Simulation summary

Compound	Space group	Case	Functional	Remark	Result
(001)-oriented nickel antimony sulfide surface	P2$_1$3	thickness t = 6.0 Å	r2SCAN meta-GGA	doubtful: it includes the strain energy of another functional's geometry	surface formation energy 0.55 J/m2
TiIrO$_4$	Cmmm	N$_\text{O}$ defect (next to 2 Ir and 1 Ti), 3.12% N doping	r2SCAN meta-GGA	-	lattice parameter a 6.429 Å; lattice parameter b 6.476 Å; unit-cell parameter c 3.061 Å; average bond length at the dopant site (3 nearest neighbors) 1.959 Å; change in cell volume per atom 0.216 %
Mg2Zn3O5	R3m	neutral Mg interstitial, 30-atom cell, from the pure elements	DFT (PBE)	-	formation enthalpy 0.72 eV
AgNiIn4	I422	-	DFT (PBE)	-	density of states within about 0.4 eV of the Fermi energy 0.492 states/eV per atom
MgCdZn2Te4	Cm	(010) surface, 11.0 Å film	DFT (PBEsol)	-	average nearest-neighbor distance ⟨d$_{NN}$⟩ 2.647 Å; z$_{max}$ − z$_{min}$ of the slab's atomic positions 9.419 Å; shortest interatomic distance d$_{min}$ 2.570 Å
SnSi$_3$Ge$_4$	R3m	-	AM05	-	density of states within about 0.4 eV of the Fermi energy 0.079 states/eV per atom
(010)-oriented ZrTiSi$_4$ surface	Amm2	thickness t = 5.4 Å	RPBE	-	workfunction 4.27 eV
(100)-oriented GeSi$_5$ surface	Imm2	3.9 Å layer with hydrogen surface passivation	DFT (PBE)	-	slab thickness between the outermost non-H nuclei 1.944 Å; shortest distance between non-H atoms 2.351 Å
Al$_5$GaSe$_6$	-	nanosheet	DFT-LDA	doubtful: it includes the strain energy of another functional's geometry	enthalpy of mixing from the two-dimensional end members GaSe and AlSe of the same structure type -3.574 meV/atom
HfSTe	P3m1	-	DFT (PBE)	-	density of states within about 0.4 eV of the Fermi energy 0.203 states/eV per atom
Ni$_3$Sn$_2$Sb$_2$	C2/m	-	PET-OMat-S (machine-learned potential)	-	polycrystalline shear modulus in the Voigt-Reuss-Hill approximation 39.06 GPa; Hill Young's modulus E$_H$ 103.0 GPa
HfSSe	C2/m	sheet, 2 layers	PET-OMat-S+D3(BJ) (machine-learned potential)	-	cleavage energy 0.42 J/m2